Si₄Ge₃C (P4̄3m) by AM05 -> electronic density of states near the Fermi level (within about 0.4 eV) 0.095 states/eV per atom
WMoS₃Te (P3m1), Bi-on-Te substitution, on 1 of 4 sublattice sites by r2SCAN+rVV10 (remark: doubtful: it includes the strain energy of another functional's geometry) -> substitutional energy 1.3 eV